First-principles data

[harmonic transition-state theory on rev-vdW-DF2] the reaction Rh(PF3)* → Rh* + PF3* on Rh(111) precovered with 3.0 PF3 per nm², 1.01 nm² cell (remark: this method missed its lab check on clean surfaces' barriers; the layer rearranges into a higher form than its reference, and a lower one may exist; no saddle, and the path may rise further): base-10 logarithm of the forward reaction rate constant in s⁻¹ at 200 °C = 8.1, base-10 logarithm of the forward reaction rate constant in s⁻¹ at 300 °C = 8.8, base-10 logarithm of the forward reaction rate constant in s⁻¹ at 400 °C = 9.3, log10 of the reverse rate constant in s⁻¹ at 300 °C, per site at unit coverages = 8.0
[harmonic transition-state theory on RPBE//rev-vdW-DF2] the reaction CH3CH* → CH3C* + H* on Si-terminated IrSi(011) (axes b < a < c): base-10 logarithm of the forward reaction rate constant in s⁻¹ at 200 °C = 1.3, base-10 logarithm of the forward reaction rate constant in s⁻¹ at 300 °C = 3.4, base-10 logarithm of the forward reaction rate constant in s⁻¹ at 400 °C = 4.9, log10 of the reverse rate constant in s⁻¹ at 300 °C, per site at unit coverages = 5.9
[harmonic transition-state theory on RPBE//rev-vdW-DF2] surface reaction CH₃N(CH)CHCHN(CH₂)CH₂* → CH₃N(C)CHCHN(CH₂)CH₂* + H* on the Ni-terminated δ-Ni₂Si(100) surface (axes b < a < c): base-10 logarithm of the forward reaction rate constant in s⁻¹ at 200 °C = 3.0, base-10 logarithm of the forward reaction rate constant in s⁻¹ at 300 °C = 4.8, base-10 logarithm of the forward reaction rate constant in s⁻¹ at 400 °C = 6.1, log10 of the reverse rate constant in s⁻¹ at 300 °C, per site at unit coverages = 6.1
[harmonic transition-state theory on RPBE//rev-vdW-DF2] N₂H₄(ad) → 2 NH₂(ad) on Mo(110) (CH₂CHCH₂ precoverage: 2.7 nm⁻²), slab area 1.12 × 10⁻¹⁴ cm² per cell: base-10 logarithm of the forward reaction rate constant in s⁻¹ at 200 °C = 12.2, base-10 logarithm of the forward reaction rate constant in s⁻¹ at 300 °C = 12.4, base-10 logarithm of the forward reaction rate constant in s⁻¹ at 400 °C = 12.5, log10 of the reverse rate constant in s⁻¹ at 300 °C, per site at unit coverages = -13.7
[harmonic transition-state theory on RPBE//rev-vdW-DF2] surface dissociation step CH₂NH₂* + * → CH₂NH* + H* on Hf/N-terminated HfN(100) (remark: the program warned about an electronic state; the barrier may be too low, as DFT didn't follow the whole path): base-10 logarithm of the forward reaction rate constant in s⁻¹ at 200 °C = 0.8, base-10 logarithm of the forward reaction rate constant in s⁻¹ at 300 °C = 2.9, base-10 logarithm of the forward reaction rate constant in s⁻¹ at 400 °C = 4.3, log10 of the reverse rate constant in s⁻¹ at 300 °C, per site at unit coverages = -1.2
[harmonic transition-state theory on optB88-vdW//rev-vdW-DF2] reaction Ti(N(CH3)2)2(NH2)(Cp)* → Ti(N(CH3)2)(NH2)(Cp)* + N(CH3)2* on N/Ti-terminated TiN(100) (remark: the same calculation in rev-vdW-DF2 missed its lab check on barriers; the barrier may be too low, as DFT didn't follow the whole path): base-10 logarithm of the forward reaction rate constant in s⁻¹ at 200 °C = 8.2, base-10 logarithm of the forward reaction rate constant in s⁻¹ at 300 °C = 9.0, base-10 logarithm of the forward reaction rate constant in s⁻¹ at 400 °C = 9.6, log10 of the reverse rate constant in s⁻¹ at 300 °C, per site at unit coverages = 2.5
[harmonic transition-state theory on optB88-vdW//rev-vdW-DF2] surface dissociation step Si₃H₈* + * → SiH₃SiH₂SiH₂* + H* on Ni/Si-terminated NiSi(111) (remark: the same calculation in rev-vdW-DF2 missed its lab check on barriers): base-10 logarithm of the forward reaction rate constant in s⁻¹ at 200 °C = 10.6, base-10 logarithm of the forward reaction rate constant in s⁻¹ at 300 °C = 10.8, base-10 logarithm of the forward reaction rate constant in s⁻¹ at 400 °C = 10.9, log10 of the reverse rate constant in s⁻¹ at 300 °C, per site at unit coverages = 2.2, log10 of the reactive sticking coefficient at 300 °C = -0.4
[harmonic transition-state theory on RPBE//rev-vdW-DF2] the reaction Al(N(CH3)2)* → Al* + N(CH3)2* on Al-terminated γ-TiAl(110): base-10 logarithm of the forward reaction rate constant in s⁻¹ at 200 °C = 4.0, base-10 logarithm of the forward reaction rate constant in s⁻¹ at 300 °C = 5.7, base-10 logarithm of the forward reaction rate constant in s⁻¹ at 400 °C = 7.0, log10 of the reverse rate constant in s⁻¹ at 300 °C, per site at unit coverages = 10.0
[harmonic transition-state theory on r2SCAN+rVV10//rev-vdW-DF2] dissociation step *CH₃NCH → *CH₃N + *CH on the (110) facet of W (remark: the same calculation in rev-vdW-DF2 missed its lab check on barriers): base-10 logarithm of the forward reaction rate constant in s⁻¹ at 200 °C = 6.2, base-10 logarithm of the forward reaction rate constant in s⁻¹ at 300 °C = 7.4, base-10 logarithm of the forward reaction rate constant in s⁻¹ at 400 °C = 8.2, log10 of the reverse rate constant in s⁻¹ at 300 °C, per site at unit coverages = -5.4
[harmonic transition-state theory on r2SCAN+rVV10//rev-vdW-DF2] the reaction Ir(EtCp)* + O* → Ir(cyclo[C(CHCH3)CHCHCHCH])* + OH* on Ir(111) (remark: the same calculation in rev-vdW-DF2 missed its lab check on barriers): log10(kf/s⁻¹) at 200 °C, per site at unit coverages = 0.6, log10(kf/s⁻¹) at 300 °C, per site at unit coverages = 2.8, log10(kf/s⁻¹) at 400 °C, per site at unit coverages = 4.3, log10 of the reverse rate constant in s⁻¹ at 300 °C, per site at unit coverages = 6.3
[harmonic transition-state theory on optB88-vdW//rev-vdW-DF2] surface reaction MoO(NH₃)Cl₂(ads) → MoOCl₂(ads) + NH₃(ads) on Mo/N-terminated β-Mo₂N(001) (remark: the same calculation in rev-vdW-DF2 missed its lab check on barriers): base-10 logarithm of the forward reaction rate constant in s⁻¹ at 200 °C = 6.1, base-10 logarithm of the forward reaction rate constant in s⁻¹ at 300 °C = 7.2, base-10 logarithm of the forward reaction rate constant in s⁻¹ at 400 °C = 7.9
[harmonic transition-state theory on RPBE//rev-vdW-DF2] reaction Co(C₂H₅)Cl* + H* → CoCl* + C₂H₆* on the Co(0001) surface (remark: the saddle is only one stage's, and another may be higher; DFT didn't follow the whole path): log10(kf/s⁻¹) at 200 °C, per site at unit coverages = 8.2, log10(kf/s⁻¹) at 300 °C, per site at unit coverages = 9.2, log10(kf/s⁻¹) at 400 °C, per site at unit coverages = 9.9, log10 of the reverse rate constant in s⁻¹ at 300 °C, per site at unit coverages = 3.5